We ran PBE0-D3(BJ) on the gas-phase reaction LuMe3 → LuMe2 + Me and found that its initial-state Lu-C bond length for the ligand that is lost is 2.293 Å, its total Wiberg-Mayer bond order to the leaving ligand is 0.81, its relaxed stretching force constant of the bond being broken is 149 N/m, its Bader charge of the leaving ligand in the reactant is -0.65 e and its electronic bond dissociation energy without fragment relaxation is 317 kJ mol⁻¹.